Computed values

## transition state of the gas-phase protolysis InCp + HBr → InBr + CpH, on the singlet potential energy surface
ωB97X-D3(BJ) results
breaking indium–carbon bond distance: 2.81 Å
Mayer bond order (MBO) of the In–C bond being broken: 0.81
breaking hydrogen–bromine bond distance: 1.61 Å
Mayer bond order (MBO) of the H–Br bond being broken: 0.60
incipient In–Br bond distance: 3.07 Å
Mayer bond order of the forming In-Br bond: 0.26